Calculated properties

[LDA] LaSbTe (P4/nmm): formation energy per atom = -1.3 eV/atom
[HSE06] Pb₂ThO₄ (I4/mmm): calculated band gap Eg = 2.8 eV
[r2SCAN] Li₂HgSiO₄ (I4̄2m): net magnetic moment μ = 0.0 Bohr magnetons per atom
[r2SCAN] Rb₂TiO₃ (rubidium metatitanate) (Cmcm): stabilization energy due to electron self-trapping = 0.53 eV, electron polaron level below the CBM = 1.47 eV, depth of the small electron polaron state localised on titanium = 1.47 eV